crystal & case & functional & remark & E_a from the adsorbed reactant [eV] \\
\hline
formation of Ru(acac)* and O* from RuO(acac)* on the Ru(101̄1) facet & acac: acetylacetonate & rev-vdW-DF2 & this method missed its lab check & 0.38 \\